DFT results

r²SCAN on r²SCAN+rVV10 geometries predicts that a C atom (bonded to 2 H, C and S) of intact adsorbed EtSH on clean Ir(111) (coverage 0.98 per nm²) has a Bader charge of C (ground state) of -0.10 e, a Bader charge of C (with the core hole, counting its charge) of -1.07 e and an adsorbate's gain of Bader electrons with the core hole (which overstates the charge transfer) of 0.56.

r²SCAN on r²SCAN+rVV10 geometries predicts that a C atom (in C4H13N2Si; bonded to 3 H and N; one of 4 alike) of the adsorbed product of the step O-H* + SiH(NMe2)3 → O-SiH(NMe2)2* + HNMe2 on hydroxylated α-cristobalite SiO2(101) (single silanols, 4.9 OH/nm²) (coverage 0.61 per nm²) (remark: the product may have lower forms) has a Bader charge of C (ground state) of 0.40 e, a Bader charge of C (with the core hole, counting its charge) of -0.78 e, an adsorbate's gain of Bader electrons with the core hole (which overstates the charge transfer) of 0.08 and a range of the initial-state C 1s shifts over the like atoms (highest less lowest) of 0.32 eV.

r²SCAN on r²SCAN+rVV10 geometries predicts that a C atom (bonded to 2 O and C) of intact adsorbed tBuCOOH on amorphous Al2O3 with a surface OH density of 7.2 nm⁻² (coverage 0.90 per nm²) (remark: one small patch, and a learned potential made the glass; the surface is metastable, as it has a lower form) has a Bader charge of C (ground state) of 1.57 e.

r2SCAN predicts that a F dopant on a C site in 4H-silicon carbide (4H polytype, charge +3, on the C site with 4 Si at 1.88 to 1.90 Å, atom: C with 4 Si at 1.81 to 1.94 Å, 3.2 Å from the defect) has a Bader charge of C (ground state) of -2.71 e and a change in the Bader charge of C (from the perfect crystal) of 0.02 e.

r²SCAN on r²SCAN+rVV10 geometries gives a C atom (in C5H5; bonded to H and 2 C, and to Rh of the surface; one of 5 alike) of the adsorbed product of the step RuCp2 → Ru(C5H5)* + C5H5* on clean Rh(111) (coverage 1.01 per nm²) (remark: the product may have lower forms) a Bader charge of C (ground state) of -0.09 e, a Bader charge of C (with the core hole, counting its charge) of -1.17 e, an adsorbate's gain of Bader electrons with the core hole (which overstates the charge transfer) of 0.87 and a range of the initial-state C 1s shifts over the like atoms (highest less lowest) of 0.32 eV.

r²SCAN on r²SCAN+rVV10 geometries gives a C atom (in C9H10O2Ru; bonded to 3 H and C) of reacted RuCpEt(CO)2 (inserted into a surface Si-N bond) on a-Si3N4 with 4.3 NH2 sites and 4.3 NH sites per nm² of surface (coverage 0.86 per nm²) (remark: one small patch, and a learned potential made the glass; the surface is metastable, as it has a lower form; other products may be lower) a Bader charge of C (ground state) of 0.05 e, a Bader charge of C (with the core hole, counting its charge) of -1.08 e and an adsorbate's gain of Bader electrons with the core hole (which overstates the charge transfer) of 0.10.

r²SCAN on r²SCAN+rVV10 geometries predicts that a C atom (in C10H24N3W; bonded to 3 H and N; one of 2 alike) of reacted W(NtBu)2(NMe2)2 (split into C10H24N3W (on Ru) and C2H6N (on Ru)) on clean Ru(0001) (coverage 0.63 per nm²) (remark: other products may be lower) has a Bader charge of C (ground state) of 0.37 e, a Bader charge of C (with the core hole, counting its charge) of -0.77 e, an adsorbate's gain of Bader electrons with the core hole (which overstates the charge transfer) of 0.62 and a range of the initial-state C 1s shifts over the like atoms (highest less lowest) of 0.11 eV.

r²SCAN on r²SCAN+rVV10 geometries predicts that a C atom (bonded to 3 H and N; one of 6 alike) of intact adsorbed SiH(NMe2)3 on clean TiN(100) (coverage 0.86 per nm²) (remark: the hole is probably overscreened in this small cell) has a Bader charge of C (with the core hole, counting its charge) of -0.82 e and an adsorbate's gain of Bader electrons with the core hole (which overstates the charge transfer) of 0.51.

r²SCAN on r²SCAN+rVV10 geometries predicts that a C atom (in C4H12HfN2; bonded to 3 H and N; one of 4 alike) of the adsorbed product of the step O-H* + O-Hf(NMe2)3* → (O)2Hf(NMe2)2* + HNMe2 (earlier: Hf(NMe2)4 binds at O-H and loses NMe2 as HNMe2) on (0001) face of hexagonal-phase La2O3 after hydroxylation, with OH at an areal density of 10.0 nm⁻² (coverage 0.83 per nm²) (remark: one of several forms of this termination; the surface is metastable, as it has a lower form; the product may have lower forms; a little less sure, as it converged slowly) has a Bader charge of C (with the core hole, counting its charge) of -0.73 e and an adsorbate's gain of Bader electrons with the core hole (which overstates the charge transfer) of 0.14.

r²SCAN on r²SCAN+rVV10 geometries gives a C atom (bonded to 2 H, C and Al; one of 3 alike) of intact adsorbed AlEt3 on Si(100)(2×1) with 0.5 ML OH and 0.5 ML H paired on each dimer, with OH confined to one side of the row (coverage 0.85 per nm²) a Bader charge of C (ground state) of -0.65 e, a Bader charge of C (with the core hole, counting its charge) of -1.32 e, an adsorbate's gain of Bader electrons with the core hole (which overstates the charge transfer) of 0.08 and a range of the initial-state C 1s shifts over the like atoms (highest less lowest) of 0.36 eV.

r²SCAN on r²SCAN+rVV10 geometries gives a C atom (bonded to 3 H and C) of intact adsorbed BuNH2 on clean Mo(110) (coverage 0.89 per nm²) a Bader charge of C (ground state) of 0.06 e.

r²SCAN on r²SCAN+rVV10 geometries predicts that a C atom (in C4CoO4; bonded to O and Co, and to Co and Si of the surface) of reacted Co2(CO)8 (split into 2 × C4CoO4 (on Co and Si)) on adsorbate-free (111) surface of CoSi2 with Si/Co/Si as its top three atomic layers (coverage 0.91 per nm²) (remark: other products may be lower) has a Bader charge of C (ground state) of 0.43 e, a Bader charge of C (with the core hole, counting its charge) of -0.28 e and an adsorbate's gain of Bader electrons with the core hole (which overstates the charge transfer) of 1.07.